Calculated properties

## HI on Rh(111) precovered with C5HF6O2 (hfac) at 1.3 per nm², 1.57 nm² cell, hfac: hexafluoroacetylacetonate
rev-vdW-DF2 results
shortest bond from adsorbate I to surface Rh: 2.64 Å
I-H bond length within the adsorbate: 1.66 Å

## monoclinic HfO2, nearest-neighbor Nb_{Hf}–F_{O} pair, charge -1, spin 1/2, on the O site with 3 Hf at a mean 2.08 Å, about C1 symmetry, nucleus: O with 3 Hf at 2.12 to 2.20 Å and 1 Nb at 2.28 Å, 2.28 Å from the atom with the most spin
PBEsol on HSE06 geometries results
remark: this charge is never the stable one
isotropic ¹⁷O hyperfine coupling a: 3.03 MHz
axial ¹⁷O hyperfine coupling b (A∥ = a + 2b): -3.85 MHz
quadrupole coupling eQVzz/h of ¹⁷O: -1.02 MHz
net spin on the atom (in its Voronoi cell): 0.048 electrons

## SiBr2I(ads) on the mixed Sc–Si termination of ScSi(010) (unit cell edges c < a < b)
optB88-vdW//rev-vdW-DF2 results
remark: the same calculation in rev-vdW-DF2 missed its lab check; some starts fell apart, so it may be short-lived
formation energy (against HBr(g), SiH4(g), HI(g) and H2(g)): -5.22 eV

## surface reaction Al(CH3)3(a) → Al(CH3)2(a) + CH3(a) on Al-terminated Al3Ta(110) with F preadsorbed at 15.1 atoms nm⁻², 1.4 nm² cell
optB88-vdW//rev-vdW-DF2 results
remark: the same calculation in rev-vdW-DF2 missed its lab check on clean surfaces' barriers; the surface itself rearranges; the layer rearranges into a lower form than its reference; the layer has a lower arrangement that the search missed; counts from the reactant's rearranged layer; the top may be too high, as its layer is in a higher form than the reactant's; the search may have missed a lower arrangement of the layer; may include a further rebuilding of the surface; the path may rise further; only an estimate, as no saddle converged
activation barrier from the adsorbed reactant: 0.84 eV

## polar orthorhombic Hf0.5Zr0.5O2(111) thin film (space group Pca2_1) with iridium (111) top and bottom electrodes shorted together, 6 cation planes thick, ordered alloy, fcc Ir strained to fit the film, abrupt single-domain model, polarization counted from cubic fluorite, with 1/2 O removed for each outermost cation at its top interface, polarized away from the top interface
PBEsol with a finer k-mesh on r2SCAN+rVV10 geometries results
remark: not checked against measurements; includes any change in the interface's reconstruction
energy change from the stoichiometric interface (relative to O2 at 0 K, uncorrected): 2.89 eV per O removed

## a-In–Ga–Zn–O with cation ratio In:Ga:Zn = 2:1:2, In atom (neighbours O at 2.07, 2.10, 2.12 and 2.20 Å; nearest metal In at 3.13 Å; 2.05 Å from the defect) with the most spin in its sphere at an O vacancy with one H 3.6 Å away (charge 0; as H on metal; the missing O was bonded to 1 In, 1 Ga and 1 Zn; the metals nearest to the vacant site are In at 1.9 Å, In at 2.0 Å, In at 2.1 Å, In at 3.3 Å and In at 3.8 Å)
r²SCAN results
remark: not checked against measurements; a learned potential made the glass; this method's Ga and In couplings were 30 to 70% too small in two measured radicals; the isotropic part lacks core polarization; this form is never the stable one in HSE06
isotropic ¹¹⁵In hyperfine coupling: 1930 MHz
principal ¹¹⁵In hyperfine value (smallest in size): 1878 MHz
principal ¹¹⁵In hyperfine value (middle in size): 1881 MHz
principal ¹¹⁵In hyperfine value (largest in size): 2029 MHz

## (-201) slab in vacuum with 4 cation layers cleaved from bulk θ-Al2O3 (space group C2/m), indexed on a 11.8 × 2.9 × 5.6 Å cell, bare
HSE06 on r2SCAN+rVV10 geometries results
remark: not checked against measurements
surface energy (mean of both faces): 1.3 J/m2

## aqueous [Ru(C2H4NO2)(OH)(H2O)3] complex, octahedral, singlet, ligand bound by 1 amine N and 1 carboxyl O; ligand, in any protonation state: glycinate
ωB97M-V/SMD//B3LYP-D4 with no outer waters results
intrinsic atomic orbital charge on Ru: 0.83 e
intrinsic atomic orbital charge on the glycinate ligand: -0.53 e
mean intrinsic atomic orbital charge per water ligand: 0.13 e
intrinsic atomic orbital charge on the hydroxide ligand: -0.69 e
intrinsic atomic orbital charge on the most positive H: 0.430 e

## BN [F-43m], Pd_{i}
HSE06 results
distance from the Pd atom to its nearest neighbour, N (charge +3): 1.88 Å
distance from the Pd atom to its nearest neighbour, B (charge +2): 1.89 Å
distance from the Pd atom to its nearest neighbour, B (charge 0): 1.87 Å
distance from the Pd atom to its nearest neighbour, B (charge -2): 1.75 Å

## individual Nb atom on the (0001) surface of Mg
transition-state theory on RPBE with r2SCAN+rVV10's prefactor results
remark: the same calculation in r2SCAN+rVV10 missed its lab check on barriers; only a scale, as the barrier is under 3 kT
rate per path of hopping in the easiest direction (25 °C): 2.5e+11 s⁻¹
rate per path of hopping in the easiest direction (100 °C): 3.5e+11 s⁻¹
rate per path of hopping in the easiest direction (250 °C): 5.2e+11 s⁻¹
rate per path of hopping in the easiest direction (400 °C): 6.5e+11 s⁻¹

## Ru [P63/mmc], Al on one Ru site paired with Cl displaced from the center of a second, vacant Ru site, 96-site supercell
PBEsol on rescaled r2SCAN geometries results
remark: not checked against measurements; may include binding to the vacancy beside Cl; the interaction reaches far, so further shells and periodic images may matter; only an order of magnitude, with no vibrational entropy
log10 of the equilibrium pairing constant (the pairs' concentration over the product of the lone atoms', all per host atom, in dilute solution at 100 °C): 4.3
log10 of the equilibrium pairing constant (the pairs' concentration over the product of the lone atoms', all per host atom, in dilute solution at 400 °C): 2.8

## TiN [Fm-3m], In in solid solution, rich limits set by the pure elements or spontaneous vacancies, ignoring other compounds
RPBE on r2SCAN geometries results
remark: not checked against measurements
equilibrium activation energy of diffusion as an interstitial, from its most stable site (Ti-rich): 10.33 eV
equilibrium activation energy of diffusion as an interstitial, from its most stable site (N-rich): 12.10 eV